Simulation summary

CrSb2S6 in C2/m by r2SCAN+rVV10 → mean on-site force constant Φii of Cr 191 N/m, mean on-site force constant Φii of Sb 179 N/m, mean on-site force constant Φii of S 109 N/m
ErHCl in R-3m by r2SCAN+rVV10 → mean on-site force constant Φii of Er 180 N/m, mean on-site force constant Φii of H 75 N/m, mean on-site force constant Φii of Cl 86 N/m
RbTbCdTe3 in Cmcm by r2SCAN+rVV10 → mean on-site force constant Φii of Rb 23 N/m, mean on-site force constant Φii of Tb 86 N/m, mean on-site force constant Φii of Cd 84 N/m, mean on-site force constant Φii of Te 82 N/m
Mo2O5 in Pmmn by r2SCAN+U+rVV10 → mean on-site force constant Φii of Mo 628 N/m, mean on-site force constant Φii of O 255 N/m
CaZrV2O8 in I-4m2 by r2SCAN meta-GGA → mean on-site force constant Φii of Ca 163 N/m, mean on-site force constant Φii of Zr 256 N/m, mean on-site force constant Φii of V 802 N/m, mean on-site force constant Φii of O 247 N/m
Zr2TiO6 in P4_2/mnm by r2SCAN meta-GGA → mean on-site force constant Φii of Zr 312 N/m, mean on-site force constant Φii of Ti 275 N/m, mean on-site force constant Φii of O 194 N/m
MgCr2O6 in Amm2 by r2SCAN+U → mean on-site force constant Φii of Mg 168 N/m, mean on-site force constant Φii of Cr 756 N/m, mean on-site force constant Φii of O 276 N/m
α-ZnP2O6 by r2SCAN meta-GGA → mean on-site force constant Φii of Zn 147 N/m, mean on-site force constant Φii of P 1017 N/m, mean on-site force constant Φii of O 392 N/m
ErRhSi in Pnma by r2SCAN meta-GGA → mean on-site force constant Φii of Er 132 N/m, mean on-site force constant Φii of Rh 131 N/m, mean on-site force constant Φii of Si 148 N/m
monoclinic CoGe by r2SCAN meta-GGA → mean on-site force constant Φii of Co 181 N/m, mean on-site force constant Φii of Ge 155 N/m
CrRhAs in P-62m by r2SCAN meta-GGA → mean on-site force constant Φii of Cr 90 N/m, mean on-site force constant Φii of Rh 162 N/m, mean on-site force constant Φii of As 184 N/m
MnNiP in P-62m by r2SCAN meta-GGA → mean on-site force constant Φii of Mn 119 N/m, mean on-site force constant Φii of Ni 147 N/m, mean on-site force constant Φii of P 184 N/m